Computed values

Q: What does r²SCAN give for Cu$_{2}$BiSr$_{4}$RbO$_{8}$ [P$\bar{1}$]?
A: The bulk elastic modulus is 51 GPa.

Q: What does r2SCAN+rVV10 give for UCs$_{2}$O$_{4}$ [Pbam]?
A: The bulk elastic modulus is 52 GPa.

Task: estimate the r2SCAN+rVV10 result for Ga$_{4}$Li$_{11}$C$_{24}$ [P$\bar{3}$m1].
Answer: bulk elastic modulus 109 GPa

Task: estimate the r²SCAN result for Zn2OH(OH) [Cmc21].
Answer: bulk elastic modulus 32 GPa

Task: estimate the r2SCAN+rVV10 result for PrTlS$_{2}$ [R$\bar{3}$m].
Answer: bulk elastic modulus 48 GPa

Q: What does r2SCAN+U give for Mg$_{4}$CuO$_{5}$ [C2/m]?
A: The bulk elastic modulus is 162 GPa.

Q: What does r2SCAN+rVV10 give for BiBa$_{2}$ [I4/mmm]?
A: The bulk elastic modulus is 24 GPa.

Task: estimate the r²SCAN result for Ti$_{2}$Ba$_{4}$Rb$_{2}$O$_{9}$ [I4/m].
Answer: bulk elastic modulus 63 GPa

Q: What does r2SCAN+rVV10 give for EuGe2-type SrGe$_{2}$?
A: The bulk elastic modulus is 54 GPa.

Q: What does r²SCAN give for ThP$_{2}$ [Pnma]?
A: The bulk elastic modulus is 103 GPa.

Q: What does r2SCAN+rVV10 give for ZnLiRbS$_{2}$ [I$\bar{4}$m2]?
A: The bulk elastic modulus is 36 GPa.

Task: estimate the r²SCAN result for TcMo$_{2}$PaIn$_{17}$O$_{36}$ [P1].
Answer: bulk elastic modulus 171 GPa

Task: estimate the r²SCAN result for Sc3Ti3N5 [Pmmm].
Answer: bulk elastic modulus 216 GPa

Task: estimate the r²SCAN result for Cu3VO4 [C2/c].
Answer: bulk elastic modulus 83 GPa

Q: What does r2SCAN+U+rVV10 give for WMoO6 [P21/m]?
A: The bulk elastic modulus is 71 GPa.

Task: estimate the r²SCAN result for Ga$_{6}$Ca$_{5}$O$_{14}$ [Cm].
Answer: bulk elastic modulus 103 GPa

Task: estimate the r2SCAN+rVV10 result for PrIF$_{2}$ [R$\bar{3}$m].
Answer: bulk elastic modulus 41 GPa

Task: estimate the r²SCAN result for YbGeF$_{6}$ [R$\bar{3}$].
Answer: bulk elastic modulus 11 GPa

Task: estimate the r²SCAN result for Ru2PtGa3 [Cmmm].
Answer: bulk elastic modulus 218 GPa

Task: estimate the r²SCAN result for Ta$_{2}$Hf$_{5}$C$_{6}$O$_{2}$ [R$\bar{3}$m].
Answer: bulk elastic modulus 141 GPa

Task: estimate the r²SCAN result for GaNi$_{2}$ReTi$_{2}$ [P$\bar{3}$m1].
Answer: bulk elastic modulus 195 GPa

Task: estimate the GGA-PBEsol result for Ga$_{2}$Pd$_{6}$B [Fm$\bar{3}$m].
Answer: bulk elastic modulus 183 GPa

Q: What does r²SCAN give for Sc11ThN12 [P4/mmm]?
A: The bulk elastic modulus is 201 GPa.

Task: estimate the r2SCAN+rVV10 result for Ta$_{2}$Sc$_{4}$N$_{7}$ [I4/mmm].
Answer: bulk elastic modulus 243 GPa